At the optB88-vdW//rev-vdW-DF2 level, the step with initial state cyclo[C(C(C)(CH$_{2}$))CCC(CH$_{3}$)(O)CHCH]* and final state cyclo[C(C(C)(CH))CCC(CH$_{3}$)(O)CHCH]* + H* on Ru (10-11) (remark: the same calculation in rev-vdW-DF2 missed its lab check) shows an activation energy from the adsorbed reactant of 0.87 eV.